Computed values

Within PBE+D3(BJ), SnTaS4 in P-6m2 is found to have an average DOS within approximately ±0.2 eV of the Fermi level of 0.466 states/eV per atom. Within DFT (r2SCAN), Sr2TiNbO6 in P4/mmm (+2.4% uniaxial strain along [110], other dimensions held) is found to have a theoretical bandgap energy of 0.0 eV. Experiment gives C (Fd-3m) a band gap of 5.4 eV (diamond, 298 K). cubic diamond (C) was studied in PBE0@PBE, where its theoretical bandgap energy equals 5.9 eV. ZnGeN2 in P3m1 (cell parameters taken from ZnSiN2) was studied in DFT-PBE, where its mean nearest-neighbor separation equals 1.841 Å.